When Ca1 Mg3 O4 (Pm3̄m, no. 221) is calculated with DFT-PBE, the energy of mixing from CaO and MgO in the Fm-3m structure is 136.4 meV/atom.